DFT results

[r2SCAN meta-GGA] amorphous InGaZnO4, O atom (bonded to 2 Ga and 1 Zn; 2.94 Å from the defect) at an O vacancy (charge 0; the missing O was bonded to 2 In and 1 Ga; nearest metals In at 1.9 Å, In at 1.9 Å, Ga at 3.0 Å, In at 3.1 Å and Ga at 3.5 Å) (remark: such values missed their lab check; a learned potential made the glass; the sign means little, as η is near 1): C_Q(¹⁷O) = 2.96 MHz, EFG asymmetry parameter η = 0.98